With PET-MAD-S 1.6 (machine-learned potential), we obtain for Pb4SSe2Te (P4/mmm, no. 123) (+0.5% biaxial strain in the (001) plane) a min. optical phonon freq. at Γ (imag. as negative) of -74.43 cm⁻¹.
Calculations on SrMgTe2 (R-3m, no. 166) with MACE-MPA-0 (machine-learned potential) yield a min. optical phonon freq. at Γ (imag. as negative) of 74.28 cm⁻¹.